crystal  system  theory  remark  avg. NN bond length at the Hg atom [Å]  off-centre displacement of mercury [Å]  mean nearest-neighbour distance at the substitution site in the pristine host [Å]
heavily mercury-doped InP (F-43m, 1.2×10²¹ dopant atoms/cm³ on 6.25% of the indium sites)  neutral impurity centers of point symmetry -43m, periodically repeated, lattice vectors from the r2SCAN+rVV10 pristine crystal  r²SCAN  not checked against measurements  2.544  0.00  2.549